Relaxed structures from a DFT study of HBr adsorbed on α-cristobalite SiO2(101) with 4.9 Cl per nm²

They can include metastable forms and reference structures, such as a clean host or a free molecule. Learned potentials proposed many of the starting structures, and made any amorphous part.

A slab (BrCl8H9O56Si32), relaxed in r2SCAN+rVV10 with the first 40 atoms held:
106
Lattice="12.8567 0 0 -2.0524 12.6918 0 0 0 26" pbc="T T F"
H 7.08 2.814 5
H 3.353 5.987 5
H -0.375 9.16 5
H 8.755 12.333 5
H 1.73 0.184 5.474
H 10.859 3.357 5.474
H 7.132 6.53 5.474
H 3.405 9.703 5.474
O 5.86 1.102 6.332
O 2.133 4.275 6.332
O 11.262 7.448 6.332
O 7.535 10.621 6.332
Si 6.589 2.542 6.355
Si 2.862 5.715 6.355
Si -0.866 8.888 6.355
Si 8.264 12.061 6.355
Si 2.254 0.294 6.843
O 9.267 0.518 6.773
Si 11.383 3.467 6.843
O 5.539 3.691 6.773
Si 7.656 6.64 6.843
O 1.812 6.864 6.773
Si 3.929 9.813 6.843
O 10.941 10.037 6.773
O 0 2.816 6.898
O 9.129 5.989 6.898
O 5.402 9.162 6.898
O 1.675 12.335 6.898
Si 5.232 0.017 7.345
O 2.383 1.84 7.29
Si 1.505 3.19 7.345
O 11.512 5.013 7.29
Si 10.634 6.363 7.345
O 7.785 8.186 7.29
Si 6.907 9.536 7.345
O 4.058 11.358 7.29
O 7.806 2.577 7.414
O 4.078 5.75 7.414
O 0.351 8.923 7.414
O 9.48 12.096 7.414
Si 9.104 1.718 7.844
Si 5.376 4.892 7.841
Si 1.649 8.064 7.842
Si 10.778 11.238 7.844
O 10.407 2.675 7.865
O 6.68 5.847 7.865
O 2.953 9.02 7.865
O -0.774 12.192 7.865
O 5.26 0.644 8.835
O 1.54 3.831 8.831
O 10.67 6.987 8.835
O 6.94 10.16 8.838
O 8.916 1.109 9.326
O 5.175 4.286 9.321
O 1.448 7.459 9.321
O 10.574 10.643 9.328
Si 4.762 0.387 10.347
O 0.309 2.11 10.333
Si 1.034 3.554 10.338
Si 10.167 6.735 10.345
O 9.426 5.303 10.397
O 5.706 8.474 10.396
Si 6.443 9.908 10.352
O 1.985 11.638 10.393
O 11.042 0.619 10.831
Si 9.567 1.277 10.797
O 3.718 1.539 10.777
O 7.309 3.784 10.796
Si 5.836 4.447 10.786
O -0.013 4.697 10.789
O 3.586 6.959 10.794
Si 2.11 7.615 10.787
O 9.129 7.898 10.755
O -0.143 10.137 10.791
Si -1.618 10.795 10.794
O 5.405 11.067 10.779
O 9.716 2.836 11.187
O 5.988 6.003 11.189
O 2.254 9.17 11.196
O -1.471 12.35 11.21
Si 12.539 0.989 11.307
Si 8.792 4.147 11.321
Si 5.07 7.319 11.319
Si 1.34 10.49 11.321
O 6.013 0.46 11.362
O 2.275 3.61 11.37
O 11.417 6.796 11.364
O 7.689 9.967 11.379
O 8.604 0.525 11.844
Si 3.565 2.757 11.831
O 4.879 3.69 11.834
Si -0.162 5.927 11.832
O 1.162 6.845 11.834
Si 8.975 9.101 11.826
O 10.295 10.021 11.843
Si 5.24 12.287 11.829
Cl 12.549 1.702 13.201
Cl 1.262 11.094 13.248
Cl 8.72 4.732 13.255
Cl 4.996 7.916 13.25
Cl 3.316 2.073 13.71
Cl -0.441 5.27 13.716
Cl 8.706 8.342 13.677
Cl 4.926 11.594 13.698
Br 8.629 11.979 14.656
H 7.749 10.917 14.997

A slab (BrCl8H9O56Si32), relaxed in r2SCAN+rVV10 with the first 40 atoms held:
106
Lattice="12.8567 0 0 -2.0524 12.6918 0 0 0 26" pbc="T T F"
H 7.08 2.814 5
H 3.353 5.987 5
H -0.375 9.16 5
H 8.755 12.333 5
H 1.73 0.184 5.474
H 10.859 3.357 5.474
H 7.132 6.53 5.474
H 3.405 9.703 5.474
O 5.86 1.102 6.332
O 2.133 4.275 6.332
O 11.262 7.448 6.332
O 7.535 10.621 6.332
Si 6.589 2.542 6.355
Si 2.862 5.715 6.355
Si -0.866 8.888 6.355
Si 8.264 12.061 6.355
Si 2.254 0.294 6.843
O 9.267 0.518 6.773
Si 11.383 3.467 6.843
O 5.539 3.691 6.773
Si 7.656 6.64 6.843
O 1.812 6.864 6.773
Si 3.929 9.813 6.843
O 10.941 10.037 6.773
O 0 2.816 6.898
O 9.129 5.989 6.898
O 5.402 9.162 6.898
O 1.675 12.335 6.898
Si 5.232 0.017 7.345
O 2.383 1.84 7.29
Si 1.505 3.19 7.345
O 11.512 5.013 7.29
Si 10.634 6.363 7.345
O 7.785 8.186 7.29
Si 6.907 9.536 7.345
O 4.058 11.358 7.29
O 7.806 2.577 7.414
O 4.078 5.75 7.414
O 0.351 8.923 7.414
O 9.48 12.096 7.414
Si 9.104 1.717 7.845
Si 5.376 4.892 7.841
Si 1.649 8.064 7.842
Si 10.778 11.238 7.844
O 10.406 2.675 7.866
O 6.679 5.847 7.865
O 2.953 9.02 7.865
O -0.774 12.191 7.865
O 5.258 0.646 8.834
O 1.542 3.836 8.829
O 10.669 6.985 8.834
O 6.944 10.16 8.838
O 8.918 1.109 9.329
O 5.174 4.286 9.32
O 1.448 7.459 9.322
O 10.575 10.642 9.328
Si 4.758 0.389 10.344
O 0.312 2.11 10.32
Si 1.034 3.555 10.335
Si 10.167 6.739 10.346
O 9.425 5.307 10.405
O 5.708 8.471 10.394
Si 6.448 9.904 10.352
O 1.99 11.637 10.396
O 11.049 0.624 10.834
Si 9.575 1.278 10.798
O 3.716 1.538 10.78
O 7.309 3.785 10.794
Si 5.836 4.446 10.785
O -0.014 4.698 10.787
O 3.587 6.96 10.793
Si 2.11 7.614 10.787
O 9.133 7.908 10.75
O -0.144 10.138 10.792
Si -1.619 10.798 10.794
O 5.404 11.063 10.775
O 9.712 2.836 11.191
O 5.988 6.002 11.189
O 2.253 9.17 11.197
O -1.465 12.353 11.204
Si 12.548 0.995 11.307
Si 8.79 4.149 11.326
Si 5.071 7.318 11.319
Si 1.339 10.489 11.321
O 6.017 0.466 11.354
O 2.275 3.61 11.368
O 11.42 6.8 11.362
O 7.687 9.968 11.386
O 8.613 0.515 11.846
Si 3.564 2.759 11.832
O 4.879 3.688 11.833
Si -0.163 5.927 11.831
O 1.163 6.842 11.834
Si 8.977 9.102 11.833
O 10.293 10.029 11.845
Si 5.241 12.291 11.81
Cl 12.574 1.717 13.192
Cl 5 7.92 13.249
Cl 1.264 11.094 13.249
Cl 8.711 4.726 13.26
Cl 3.321 2.076 13.712
Cl -0.445 5.272 13.715
Cl 8.714 8.333 13.674
Cl 4.91 11.598 13.688
H 7.207 11.548 14.48
Br 8.552 11.885 14.809

A slab (BrCl8H9O56Si32), relaxed in r2SCAN+rVV10 with the first 40 atoms held:
106
Lattice="12.8567 0 0 -2.0524 12.6918 0 0 0 26" pbc="T T F"
H 7.08 2.814 5
H 3.353 5.987 5
H -0.375 9.16 5
H 8.755 12.333 5
H 1.73 0.184 5.474
H 10.859 3.357 5.474
H 7.132 6.53 5.474
H 3.405 9.703 5.474
O 5.86 1.102 6.332
O 2.133 4.275 6.332
O 11.262 7.448 6.332
O 7.535 10.621 6.332
Si 6.589 2.542 6.355
Si 2.862 5.715 6.355
Si -0.866 8.888 6.355
Si 8.264 12.061 6.355
Si 2.254 0.294 6.843
O 9.267 0.518 6.773
Si 11.383 3.467 6.843
O 5.539 3.691 6.773
Si 7.656 6.64 6.843
O 1.812 6.864 6.773
Si 3.929 9.813 6.843
O 10.941 10.037 6.773
O 0 2.816 6.898
O 9.129 5.989 6.898
O 5.402 9.162 6.898
O 1.675 12.335 6.898
Si 5.232 0.017 7.345
O 2.383 1.84 7.29
Si 1.505 3.19 7.345
O 11.512 5.013 7.29
Si 10.634 6.363 7.345
O 7.785 8.186 7.29
Si 6.907 9.536 7.345
O 4.058 11.358 7.29
O 7.806 2.577 7.414
O 4.078 5.75 7.414
O 0.351 8.923 7.414
O 9.48 12.096 7.414
Si 9.103 1.718 7.842
Si 5.376 4.892 7.844
Si 1.65 8.064 7.844
Si 10.778 11.238 7.841
O 10.407 2.674 7.866
O 6.68 5.846 7.865
O 2.952 9.021 7.865
O -0.775 12.193 7.865
O 5.268 0.64 8.835
O 1.538 3.814 8.838
O 10.661 6.991 8.834
O 6.941 10.177 8.831
O 8.903 1.112 9.322
O 5.172 4.297 9.328
O 1.462 7.456 9.326
O 10.577 10.632 9.321
Si 4.765 0.389 10.345
Si 10.164 6.734 10.347
O 5.711 8.456 10.334
Si 6.436 9.901 10.338
O 0.303 2.128 10.397
Si 1.041 3.563 10.352
O 9.44 5.293 10.394
O 1.971 11.649 10.397
O 11.04 0.614 10.796
Si 9.564 1.27 10.788
O 3.727 1.553 10.756
O 7.311 3.791 10.79
Si 5.836 4.45 10.794
O 0.004 4.722 10.779
O 3.587 6.966 10.832
Si 2.113 7.624 10.798
O 9.12 7.885 10.778
O -0.146 10.13 10.796
Si -1.619 10.793 10.786
O 5.389 11.044 10.789
O 9.708 2.825 11.196
O 5.984 6.004 11.21
O 2.261 9.182 11.188
O -1.466 12.349 11.189
Si 12.524 0.973 11.32
Si 8.794 4.145 11.321
Si 5.084 7.335 11.307
Si 1.337 10.494 11.322
O 6.015 0.45 11.365
O 2.287 3.622 11.379
O 11.416 6.807 11.361
O 7.677 9.956 11.37
O 8.616 0.499 11.834
Si 3.573 2.756 11.826
O 4.893 3.676 11.844
Si -0.163 5.942 11.828
O 1.149 6.872 11.845
Si 8.967 9.104 11.831
O 10.28 10.037 11.835
Si 5.24 12.273 11.832
Cl 8.714 4.748 13.248
Cl 5.096 8.049 13.202
Cl 12.453 1.57 13.252
Cl 1.265 11.08 13.254
Cl 3.306 1.998 13.678
Cl -0.478 5.248 13.696
Cl 8.718 8.419 13.71
Cl 4.961 11.616 13.716
Br 3.218 5.639 14.675
H 2.336 4.576 15.005

A slab (BrCl8H9O56Si32), relaxed in r2SCAN+rVV10 with the first 40 atoms held:
106
Lattice="12.8567 0 0 -2.0524 12.6918 0 0 0 26" pbc="T T F"
H 7.08 2.814 5
H 3.353 5.987 5
H -0.375 9.16 5
H 8.755 12.333 5
H 1.73 0.184 5.474
H 10.859 3.357 5.474
H 7.132 6.53 5.474
H 3.405 9.703 5.474
O 5.86 1.102 6.332
O 2.133 4.275 6.332
O 11.262 7.448 6.332
O 7.535 10.621 6.332
Si 6.589 2.542 6.355
Si 2.862 5.715 6.355
Si -0.866 8.888 6.355
Si 8.264 12.061 6.355
Si 2.254 0.294 6.843
O 9.267 0.518 6.773
Si 11.383 3.467 6.843
O 5.539 3.691 6.773
Si 7.656 6.64 6.843
O 1.812 6.864 6.773
Si 3.929 9.813 6.843
O 10.941 10.037 6.773
O 0 2.816 6.898
O 9.129 5.989 6.898
O 5.402 9.162 6.898
O 1.675 12.335 6.898
Si 5.232 0.017 7.345
O 2.383 1.84 7.29
Si 1.505 3.19 7.345
O 11.512 5.013 7.29
Si 10.634 6.363 7.345
O 7.785 8.186 7.29
Si 6.907 9.536 7.345
O 4.058 11.358 7.29
O 7.806 2.577 7.414
O 4.078 5.75 7.414
O 0.351 8.923 7.414
O 9.48 12.096 7.414
Si 9.103 1.718 7.843
Si 5.376 4.891 7.842
Si 1.649 8.064 7.843
Si 10.778 11.238 7.842
O 10.407 2.674 7.865
O 6.68 5.847 7.865
O 2.953 9.019 7.866
O -0.775 12.193 7.865
O 5.266 0.65 8.833
O 1.542 3.819 8.834
O 10.667 6.994 8.834
O 6.942 10.167 8.834
O 8.906 1.114 9.324
O 5.179 4.285 9.322
O 1.45 7.462 9.327
O 10.58 10.633 9.323
Si 4.773 0.396 10.348
Si 1.05 3.568 10.349
Si 10.174 6.743 10.349
Si 6.448 9.915 10.349
O 0.311 2.136 10.4
O 9.447 5.304 10.399
O 5.715 8.478 10.392
O 1.988 11.651 10.387
O 11.048 0.619 10.793
Si 9.573 1.277 10.787
O 3.733 1.552 10.78
O 7.323 3.793 10.79
Si 5.848 4.451 10.784
O 0.014 4.731 10.771
O 3.594 6.968 10.794
Si 2.123 7.632 10.787
O 9.135 7.898 10.781
O -0.134 10.138 10.789
Si -1.608 10.798 10.785
O 5.408 11.071 10.777
O 9.724 2.835 11.186
O 5.997 6.009 11.179
O 2.267 9.187 11.191
O -1.459 12.356 11.183
Si 12.531 0.978 11.321
Si 8.806 4.15 11.32
Si 5.081 7.325 11.319
Si 1.347 10.505 11.319
O 6.025 0.462 11.365
O 2.301 3.638 11.367
O 11.432 6.814 11.361
O 7.7 9.982 11.366
O 8.623 0.52 11.843
Si 3.58 2.77 11.834
O 4.9 3.694 11.842
Si -0.149 5.946 11.823
Si 8.979 9.117 11.834
O 10.3 10.04 11.842
Si 5.251 12.287 11.833
O 1.174 6.873 11.853
Cl 5.009 7.917 13.247
Cl 1.27 11.114 13.241
Cl 12.459 1.573 13.251
Cl 8.734 4.747 13.25
Cl 3.3 2.089 13.708
Cl -0.421 5.256 13.698
Cl 8.704 8.43 13.707
Cl 4.97 11.595 13.703
H 1.577 7.29 14.309
Br 1.91 7.917 15.54
